r2SCAN predicts that FeCo2Pt (Cm, #8) (remark: doubtful: it includes the strain energy of another functional's geometry) has a formation energy per atom of -0.1 eV atom⁻¹.